{"formula": "Sc2W4Si5", "sg": "Ibam, orthorhombic", "xc": "DFT (r2SCAN)", "imaginary part of the interband dielectric function at 3 eV": 18, "imaginary part of the interband dielectric function at 5 eV": 12}
{"formula": "Ba3In2Si3", "sg": "Cmcm, orthorhombic", "xc": "DFT (r2SCAN)", "imaginary part of the interband dielectric function at 3 eV": 19, "imaginary part of the interband dielectric function at 5 eV": 5.2}
{"formula": "BaAg3Si2", "sg": "C2/m, monoclinic", "xc": "DFT (r2SCAN)", "imaginary part of the interband dielectric function at 0.5 eV": 36, "imaginary part of the interband dielectric function at 0.75 eV": 25, "imaginary part of the interband dielectric function at 1 eV": 24, "imaginary part of the interband dielectric function at 1.25 eV": 22, "imaginary part of the interband dielectric function at 1.5 eV": 17, "imaginary part of the interband dielectric function at 2 eV": 11}
{"formula": "Ca4InSnN2", "sg": "Amm2", "xc": "DFT (r2SCAN)", "imaginary part of the interband dielectric function at 0.5 eV": 28, "imaginary part of the interband dielectric function at 0.75 eV": 11, "imaginary part of the interband dielectric function at 1 eV": 7.3, "imaginary part of the interband dielectric function at 1.25 eV": 6.9, "imaginary part of the interband dielectric function at 1.5 eV": 5.5, "imaginary part of the interband dielectric function at 2 eV": 7.7}
{"formula": "cubic Laves phase YCo2", "xc": "DFT (r2SCAN)", "imaginary part of the interband dielectric function at 3 eV": 15, "imaginary part of the interband dielectric function at 5 eV": 7.6}
{"formula": "Y6TeSe5", "sg": "C2/m", "xc": "r2SCAN+rVV10", "imaginary part of the interband dielectric function at 0.5 eV": 42, "imaginary part of the interband dielectric function at 0.75 eV": 28, "imaginary part of the interband dielectric function at 1 eV": 29, "imaginary part of the interband dielectric function at 1.25 eV": 12, "imaginary part of the interband dielectric function at 1.5 eV": 6.7, "imaginary part of the interband dielectric function at 2 eV": 3.4}
{"formula": "SrScZn2Ga2", "sg": "P-3m1", "xc": "DFT (r2SCAN)", "imaginary part of the interband dielectric function at 3 eV": 13, "imaginary part of the interband dielectric function at 5 eV": 6.4}
{"formula": "CaSc3Fe", "sg": "Pm-3m", "xc": "DFT (r2SCAN)", "imaginary part of the interband dielectric function at 0.5 eV": 37, "imaginary part of the interband dielectric function at 0.75 eV": 31, "imaginary part of the interband dielectric function at 1 eV": 23, "imaginary part of the interband dielectric function at 1.25 eV": 20, "imaginary part of the interband dielectric function at 1.5 eV": 17, "imaginary part of the interband dielectric function at 2 eV": 20}
{"formula": "CuBeCr4S8", "sg": "F-43m, cubic", "xc": "DFT (r2SCAN)", "imaginary part of the interband dielectric function at 0.5 eV": 12, "imaginary part of the interband dielectric function at 0.75 eV": 3.6, "imaginary part of the interband dielectric function at 1 eV": 1.8, "imaginary part of the interband dielectric function at 1.25 eV": 2.5, "imaginary part of the interband dielectric function at 1.5 eV": 2.3, "imaginary part of the interband dielectric function at 2 eV": 5.0}
{"formula": "Nb6InSn", "sg": "Amm2, orthorhombic", "xc": "DFT (r2SCAN)", "imaginary part of the interband dielectric function at 3 eV": 22, "imaginary part of the interband dielectric function at 5 eV": 12}
{"formula": "Mg4In3Sn2", "sg": "P-1, triclinic", "xc": "DFT (r2SCAN)", "imaginary part of the interband dielectric function at 3 eV": 8.0, "imaginary part of the interband dielectric function at 5 eV": 1.6}
{"formula": "EuHg2In", "sg": "Fm-3m", "xc": "DFT (r2SCAN)", "imaginary part of the interband dielectric function at 0.5 eV": 75, "imaginary part of the interband dielectric function at 0.75 eV": 85, "imaginary part of the interband dielectric function at 1 eV": 51, "imaginary part of the interband dielectric function at 1.25 eV": 40, "imaginary part of the interband dielectric function at 1.5 eV": 23, "imaginary part of the interband dielectric function at 2 eV": 10}